HSE06 run on LiGeNbO5 (Pnma) finished: calculated least direct gap = 5.43 eV, calculated band gap with spin-orbit coupling = 5.25 eV
r²SCAN+rVV10 run on Sr2HgSbP (Cmc21) finished: energy above hull = 4 meV/atom, cohesive energy = 3.18 eV/atom, density = 5.92 g/cm³, formation energy with spin-orbit coupling = -1.003 eV/atom